Ti2W2C3 (C2/m, no. 12)
functional: hybrid DFT (HSE06)
density of states within about 0.2 eV of the Fermi level: 0.271 states/eV per atom